{"formula": "Nb2Co3Sn", "case": "(10-10) film, about 9 Å thick (on the ordered crystal's own axes), with Rh for the outermost Co", "xc": "DFT (r2SCAN)", "work function [eV]": 4.4}
{"formula": "Pt5Ag", "sg": "Cmmm", "xc": "DFT (r2SCAN)", "cell length a [angstrom]": 3.976, "unit-cell edge length b [angstrom]": 11.97, "lattice constant c [angstrom]": 3.914, "calculated density [g/cc]": 19.32, "average nearest-neighbor distance [angstrom]": 2.775, "smallest interatomic separation [angstrom]": 2.764}
{"formula": "SrCaGeO4", "sg": "Cmcm", "xc": "TASK", "electron band mass [m₀]": 0.48}
{"formula": "ScRhCuAl", "sg": "F-43m", "case": "(1 1 0) face, slab thickness = 13.1 Å", "xc": "DFT (r2SCAN)", "DOS within ~0.2 eV of E_F [states/eV per atom]": 0.561}